compound; symmetry; system; method; remark; surface energy per unit area [J/m²]
orthorhombic Sc2BiTe(211) surface; Pbcm; -; DFT-r2SCAN; -; 0.8
triclinic BiTiNbO6(012) surface; P1; -; DFT-r2SCAN; -; 0.8
orthorhombic DyV2Fe10(130) surface; Immm; -; DFT-r2SCAN; -; 2.3
tetragonal ZrMo7(113) surface; P4/mmm; -; DFT-r2SCAN; -; 3.0
C-type GaP3O9(20-1) surface; -; -; DFT-r2SCAN; perhaps lowered by a distortion; 1.0
tetragonal Ag2CdO4(001) surface; I41/amd; -; r2SCAN+U; may be polar; 0.7
CsMgSbTe3; Cmc21; (001) surface; r2SCAN+rVV10; may be polar; 0.6
MgCd4O5; I-4; (211) surface; r2SCAN+rVV10; -; 1.3
AgMg2AlS4; I-42m; (101) surface; r2SCAN+rVV10; -; 0.8
otavite (CdCO3); R-3c; (10-17) surface; r2SCAN+rVV10; -; 0.8
orthorhombic Sc4Te3(201) surface; Cmmm; -; DFT-r2SCAN; -; 0.3
hexagonal Sr2PdGa3(10-12) surface; P-6m2; -; DFT-r2SCAN; -; 0.8
rhombohedral CuSn2Sb3(0001) surface; R3m; -; r2SCAN+rVV10; -; 0.4
orthorhombic Fe4Ni5Zn(110) surface; Pmmm; -; DFT-r2SCAN; -; 2.1
monoclinic InGaSeS2(100) surface; Cc; -; DFT-r2SCAN; -; 0.3
rhombohedral MnFe3Si4(3-1-21) surface; R3; -; DFT-r2SCAN; -; 2.0
monoclinic Li2NiO3(131) surface; C2/m; no spin; r2SCAN+U; -; 1.2
monoclinic HfTi2N(001) surface; C2/m; -; DFT-r2SCAN; -; 2.4
monoclinic Sr2VCl6(10-2) surface; P21/c; -; DFT-r2SCAN; -; 0.2
hexagonal Zr4CuAl(0001) surface; P-6m2; -; DFT-r2SCAN; -; 1.8
tetragonal HfMoN(001) surface; P4/nmm; -; DFT-r2SCAN; -; 1.6
rhombohedral ZnHfO3(11-26) surface; R-3c; -; DFT-r2SCAN; -; 1.4
monoclinic Ca2ScNbO6(010) surface; P21/c; -; DFT-r2SCAN; -; 1.3
NaSn3Se4; I4/mmm; (100) surface; r2SCAN+rVV10; -; 0.3